Calculated properties

| crystal | system | functional | remark | result |
|---|---|---|---|---|
| SiO₂ on the polar planes of Al₀.₂₅Ga₀.₇₅N | N atom (bonded to 1 Al at 1.81 Å and 3 Ga at 1.92 to 2.02 Å; 2.0 Å from the defect's centre; 1.5 Å into the Al0.25Ga0.75N from the interface at the metal face (0001) of Al0.25Ga0.75N) at a Ga dangling bond (backed by three N) (charge 0; spin moment 1 μB; 0.5 Å into the Al0.25Ga0.75N from the interface at the metal face (0001) of Al0.25Ga0.75N) in a stack | PBEsol ΔSCF on HSE06 geometries | atoms' shifts narrowly missed their lab check; one small model of the interface | initial-state part of the N 1s shift (relative to the same atom without the defect) 0.00 eV; final-state (screening) part of the N 1s shift (relative to the same atom without the defect) -0.13 eV |
| NH₂/NH-terminated β-Si₃N₄(101̄0) with 4.5 NH₂ nm⁻² and 4.5 NH nm⁻² | surface N atom (bonded to 2 H, and to O of the adsorbate; donating an H bond to N; 0.3 Å above the adsorbate-free surface's top heavy atom) beside reacted O2 (split into O (on Si) and H2NO (with NH2 from the slab, with no bond to the surface)), coverage 0.76 per nm² | r2SCAN ΔSCF on r2SCAN+rVV10 geometries | its lab check passed, but had no case like this; other products may be lower | initial-state part of the N 1s shift (relative to the substrate's own line) 4.43 eV |
| bare cubic TaN(100), distorted | N atom (bonded to 2 C and Hf) of intact adsorbed Hf(NEtMe)4, coverage 0.65 per nm² | r2SCAN ΔSCF on r2SCAN+rVV10 geometries | not checked against measurements; the thin slab distorts; the surface is metastable, as it has a lower form; the slab is probably too thin, so it may be 0.4 eV off | initial-state part of the N 1s shift (relative to N bonded to 2 C and Hf in gaseous Hf(NEtMe)4, after adding the adsorbate-free surface's work function) 1.07 eV |
| TiN(111) with a complete NH monolayer at the would-be N positions | N atom (in C6H18N3Ti; bonded to 2 H and Ti) of the adsorbed product of the step N-Ti(NEtMe)3* + NH3 → N-Ti(NH2)(NEtMe)2* + HNEtMe (earlier: Ti(NEtMe)4 binds at N-H and loses NEtMe as HNEtMe), coverage 1.08 per nm² | r2SCAN ΔSCF on r2SCAN+rVV10 geometries | its lab check passed, but had no case like this; an idealized termination; the product may have lower forms | initial-state part of the N 1s shift (relative to the substrate's own line) -1.09 eV |
| nitrided SiO2 on Si0.75Ge0.25(110) strained to Si | N atom (bonded to 3 Si at 1.72 to 1.75 Å; 0.0 Å from the defect's centre; 0.2 Å into the Si0.75Ge0.25 from the interface) at an N dangling bond (backed by two Si) (charge 0; spin moment 1 μB; 0.2 Å into the Si0.75Ge0.25 from the interface) in a stack | PBEsol ΔSCF on HSE06 geometries | atoms' shifts narrowly missed their lab check; one small model of the interface; the defect has rebonded away from its first site | initial-state part of the N 1s shift (relative to the same atom without the defect) 0.62 eV; final-state (screening) part of the N 1s shift (relative to the same atom without the defect) -0.54 eV |
| Si₃N₄ on the polar planes of Al₀.₂₅Ga₀.₇₅N | N atom (bonded to 2 Al at 1.84 to 1.96 Å and 2 Ga at 1.90 to 1.91 Å; 4.6 Å from the defect's centre; 1.3 Å into the Al0.25Ga0.75N from the interface at the N face (000-1) of Al0.25Ga0.75N) at an N vacancy (charge +2; spin moment 1 μB; 5.8 Å into the Al0.25Ga0.75N from the interface at the N face (000-1) of Al0.25Ga0.75N) in a stack | PBEsol ΔSCF on HSE06 geometries | atoms' shifts narrowly missed their lab check; one small model of the interface | initial-state part of the N 1s shift (relative to the same atom without the defect) 1.29 eV; final-state (screening) part of the N 1s shift (relative to the same atom without the defect) 0.14 eV |